Simulation summary

Crystal; Space group; Case; Method; Remark; Shortest Ru–Ru bond length at peak stress among bonds present in the unstrained crystal [Å]; Largest separation of initially neighboring ruthenium atoms at the highest stress reached [Å]
Ru; Fm-3m; under a constant hydrostatic pressure of 4 GPa, in shear on (111) along [11-2], other stresses relaxed, stress and strain counted from the hydrostatic state; r2SCAN meta-GGA; past the first instability in r2SCAN; 2.61; 2.96